crystal; case; functional; remark; equilibrium charge state over the entire bandgap of amorphous In3GaZn2O8 [e]
V_O with 2 added F near the a-Al2O3/a-In3GaZn2O8 interface; 6.7 Å into the amorphous In3GaZn2O8 from interface 2; HSE06; "one site in one model; shallow levels aren't counted"; 0.00
an O vacancy near the interface of amorphous HfO2 on amorphous In3GaZn2O8; 2.1 Å into the amorphous HfO2 from interface 2, at a site bonded to 4 Hf; r2SCAN; "one site in one model; shallow levels aren't counted; a lower structure may be missing"; 2